First-principles data

According to DFT (r2SCAN), Ni2BaGe2O8 (P-3) has a largest local magnetic moment (spin contribution) of 1.980 μ_B.
At the hybrid DFT (HSE06) level, CrSnInCl6 (P3) (+1.5% shear deformation between [1-100] and [11-20]) shows a largest local magnetic moment (spin contribution) of 2.840 μ_B.
At the MS2 level, manganese tellurite (P21/c) (remark: not the ground state) shows a largest local magnetic moment (spin contribution) of 4.489 μ_B.
At the LDA+U level, uranium nitride chloride (P4/nmm) (under uniaxial strain of +3% in the [001] direction, other dimensions fixed) shows a largest local magnetic moment (spin contribution) of 1.996 μ_B.
At the MS1 level, Co3CaSiGe3O12 (R-3) shows a largest local magnetic moment (spin contribution) of 2.705 μ_B.
Experiment gives TlMnCl3 (phase not stated) an ordered moment of 4.7 μB (for Mn, 77 K). At the DFT (LDA) level, cubic perovskite thallium manganese chloride (Pm-3m) (remark: doubtful: the result may have an error that comes from the set-up or the analysis) shows a largest local magnetic moment (spin contribution) of 4.172 μ_B.
According to LAK, FeCuC5N6O (I4mm) has a largest local magnetic moment (spin contribution) of 0.737 μ_B.
At the hybrid DFT (HSE06) level, MoCdF6 (R-3) (keeping the MgMoF6 lattice) shows a largest local magnetic moment (spin contribution) of 1.286 μ_B.
According to TASK, SnHfFeLiO6 (R3) (remark: not the ground state) has a largest local magnetic moment (spin contribution) of 4.264 μ_B.
At the hybrid DFT (HSE06) level, CuUKS3 (Cmcm) (+1% axial strain in the [001] direction) shows a largest local magnetic moment (spin contribution) of 1.876 μ_B.
At the HLE17 level, Sn2Pd2Nd (I4/mmm) (under uniaxial strain of -3% in the [100] direction, other dimensions fixed) shows a largest local magnetic moment (spin contribution) of 3.476 μ_B.
According to DFT (r2SCAN), IrBa4O6 (R-3c) has a largest local magnetic moment (spin contribution) of 0.597 μ_B.
At the mBEEF level, MnC18N5H16O4 (P-1) shows a largest local magnetic moment (spin contribution) of 3.668 μ_B.
At the r²SCAN+rVV10 level, Ni3PtO6 (R3) (remark: not the ground state) shows a largest local magnetic moment (spin contribution) of 1.566 μ_B.
According to HSE12s, Ni7CuN2 (P4/mmm) has a largest local magnetic moment (spin contribution) of 1.499 μ_B.
According to LDA+U, Cs2FeBrF6 (I4/mmm) (spins alternating (101) planes) has a largest local magnetic moment (spin contribution) of 4.225 μ_B and an energy relative to the ferromagnetically initialized state of -287.1 meV per Fe atom.